Compound & Space group & Case & Functional & Remark & Result & experimental value \\
\hline
C$_{8}$H$_{14}$O$_{4}$ & P1, triclinic & pressure: 0.5 GPa & SOGGA11 & doubtful & harmonic mean of the directional hole effective masses 5.925 m_0 & - \\
TiRhAgAl & I$\bar{4}$m2, tetragonal & - & r²SCAN & - & volume 15 Å³/atom & - \\
MgPd$_{5}$Al$_{2}$ & I4/mmm, tetragonal & - & PET-OMat-S (machine-learned potential) & - & lowest optical-branch frequency at the BZ center (negative for an imaginary mode) 99.98 cm⁻¹ & - \\
In$_{2}$O$_{3}$ & Cmc2$_{1}$, orthorhombic & +1.5% equibiaxial strain in (001) & evGW0@r2SCAN & - & calculated band gap 2.9 eV & unstrained In2O3 (cubic, Ia-3): band gap = 2.8 eV \\